[TASK on r2SCAN geometries] InAs (F-43m) at a substitutional Sn doping level of 5.6×10²⁰ cm⁻³ (In-site dopant fraction x = 3.12%), periodic array of neutral dopants, at the undoped r2SCAN+rVV10 lattice, no spin-orbit coupling (remark: the same calculation in HSE06 missed its lab check): theoretical change in the band gap (undoped host with as many electrons in jellium) = -0.019 eV
[TASK on r2SCAN geometries] InAs (F-43m) at a substitutional Zn doping level of 6.6×10²⁰ cm⁻³ (In-site dopant fraction x = 3.7%), periodic array of neutral dopants, at the undoped r2SCAN+rVV10 lattice, no spin-orbit coupling (remark: the same calculation in HSE06 missed its lab check): theoretical change in the band gap (undoped host with as many holes in jellium) = 0.014 eV, rise of the absorption edge (undoped host with as many holes in jellium) = 0.416 eV, optical effective mass (undoped host with as many holes in jellium) = 0.467 m_e, unscreened plasma energy (undoped host with as many holes in jellium) = 1.39 eV
[LAK on r2SCAN geometries] ZnO in the P63mc structure containing 8.8×10²⁰ gallium impurities per cubic centimeter on 2.08% of the zinc lattice positions, periodic array of neutral dopants, at the undoped r2SCAN lattice, no spin-orbit coupling (remark: the same calculation in HSE06 missed its lab check): theoretical change in the band gap (undoped host with as many electrons in jellium) = -0.006 eV, rise of the absorption edge (undoped host with as many electrons in jellium) = 1.136 eV, optical effective mass (undoped host with as many electrons in jellium) = 0.438 m_e, unscreened plasma energy (undoped host with as many electrons in jellium) = 1.67 eV
[LAK on r2SCAN geometries] Sn-doped InGaZnO4 (R3m, 6.25% of In sites, 7.7×10²⁰ cm⁻³), crystal with Ga and Zn in separate layers, periodic array of neutral dopants, at the undoped r2SCAN lattice, no spin-orbit coupling (remark: the same calculation in HSE06 missed its lab check): theoretical change in the band gap (undoped host with as many electrons in jellium) = 0.010 eV, rise of the absorption edge (undoped host with as many electrons in jellium) = 0.990 eV, optical effective mass (undoped host with as many electrons in jellium) = 0.393 m_e, unscreened plasma energy (undoped host with as many electrons in jellium) = 1.64 eV